amorphous SiO2 with 4.1 OH groups/nm², surface O atom (bonded to H and Si, and to Hf of the adsorbate; donating an H bond to O; 1.3 Å below the adsorbate-free surface's top heavy atom; one of 2 alike) beside intact adsorbed HfCl4, adsorbate coverage of 0.69 per nm² / r2SCAN+rVV10 (remark: one small patch, and a learned potential made the glass; the surface is metastable, as it has a lower form) / d_O-H: 0.97 Å / d_O-Si: 1.67 Å / interatomic distance of the O-Hf bond (substrate to adsorbate): 2.34 Å / hydrogen-bond distance from the donated H to the O acceptor: 2.03 Å
amorphous Al2O3 with 7.2 OH groups/nm², surface O atom (bonded to H and Al, and to Si of the adsorbate; 0.5 Å below the adsorbate-free surface's top heavy atom) beside intact adsorbed SiBr4, adsorbate coverage of 0.90 per nm² / r2SCAN+rVV10 (remark: one small patch, and a learned potential made the glass; the surface is metastable, as it has a lower form; at best metastable, as a reacted form is lower) / d_O-H: 0.98 Å / d_O-Al: 1.97 Å / interatomic distance of the O-Si bond (substrate to adsorbate): 1.71 Å
fluorinated monoclinic HfO2(-111), with 18.3 F per nm², O atom (bonded to H and C; donating an H bond to F) of intact adsorbed HCOOH, coverage 0.76 per nm² / r2SCAN+rVV10 (remark: the surface is metastable, as it has a lower form; a bond of the surface opens) / d_O-H: 1.00 Å / d_O-C: 1.29 Å / hydrogen-bond distance from the donated H to the F acceptor: 1.57 Å / height h above the top non-H atom of the adsorbate-free slab: 1.5 Å